DFT results

fully strained (unrelaxed in-plane) epitaxial Pt layer on W(110) / r2SCAN+rVV10 / lower principal misfit strain (positive if stretched) (against its own fcc (111)): -7.0 % / higher principal misfit strain (positive if stretched) (against its own fcc (111)): 13.9 % / biaxial misfit strain relative to bcc (110) at equal atomic volume (tensile positive): 1.5 %
pseudomorphic Nb on bare TiN(111), ending in Ti / r2SCAN+rVV10 / lesser of the two principal misfit strains, relative to the layer's own bcc (110) (positive if stretched): -9.3 % / most tensile principal misfit strain, measured from its own bcc (110) (compression negative): 11.1 % / equi-biaxial in-plane strain referenced to volume-matched fcc (111) (positive = tensile): 1.8 %
pseudomorphic Fe on Ir(111) / r2SCAN+rVV10 / lesser of the two principal misfit strains, relative to the layer's own bcc (110) (positive if stretched): -5.0 % / most tensile principal misfit strain, measured from its own bcc (110) (compression negative): 16.3 % / equi-biaxial in-plane strain referenced to volume-matched fcc (111) (positive = tensile): 6.6 %
pseudomorphic V on TiN(111) with a full monolayer of O on the next N sites / r2SCAN+rVV10 / lesser of the two principal misfit strains, relative to the layer's own bcc (110) (positive if stretched): 0.4 % / most tensile principal misfit strain, measured from its own bcc (110) (compression negative): 23.0 % / equi-biaxial in-plane strain referenced to volume-matched fcc (111) (positive = tensile): 12.7 %